Computed values

[r2SCAN] GdIn2O4 [No. 166]: calculated density = 7.16 g/cm³, energy above the convex hull of competing phases = 148 meV per atom, cohesive energy = 5.17 eV per atom
[r2SCAN+rVV10] YAgTeS [No. 156]: formation enthalpy = -1.3 eV per atom
[HSE06 with spin-orbit coupling] Hg3(BH4)2Te2 [I213]: minimum direct gap minus fundamental gap from HSE06 with spin-orbit coupling = 0.03 eV, HSE06 energy gap without minus with spin-orbit interaction = 0.16 eV
[HSE06] RbK7SrMgW4ReO20(AsO4) [No. 1], spin-restricted: average volume per atom = 20 Å^3/atom
[r2SCAN] Mg5VO6 [No. 166]: highest magnetic moment on any atom = 2.07 μB, energy gain of the FM state over the most stable alternative spin configuration = -398 meV per magnetic atom
[r2SCAN+rVV10] YC3N5 [No. 10]: average volume per atom = 14 Å^3/atom
[r2SCAN] WRe [No. 227]: average volume per atom = 15 Å^3/atom
[r2SCAN+rVV10] Mn2HfSe4 [No. 10]: calculated density = 6.53 g/cm³, energy above the convex hull of competing phases = 3 meV per atom, cohesive energy = 4.68 eV per atom
[r2SCAN] Ta3GaC2 [P63/mmc]: formation enthalpy = -0.6 eV per atom
[r2SCAN+rVV10] Fe2ScSbS5 [P-1]: calculated band gap Eg = 0.3 eV
[r2SCAN+rVV10] MnFeSe2I [No. 12]: calculated density = 5.24 g/cm³, cohesive energy = 3.62 eV per atom
[HSE06] germanous oxide [No. 62]: calculated direct gap Eg^dir = 2.38 eV, calculated band gap including spin-orbit coupling = 1.84 eV
[r2SCAN+U+rVV10] MoF4 [I4/m]: calculated density = 4.28 g/cm³, energy above the convex hull of competing phases = 10 meV per atom
[r2SCAN] Sc4B [R-3m]: calculated density = 3.13 g/cm³, energy above the convex hull of competing phases = 15 meV per atom, cohesive energy = 4.72 eV per atom, D(EF) = 0.61 per eV per atom
[r2SCAN+U] Li5Ni6O9 [P1]: average volume per atom = 9 Å^3/atom
[r2SCAN] ordered Cs0.75Na0.25Au [No. 217]: magnetization M = 0.0 Bohr magnetons per atom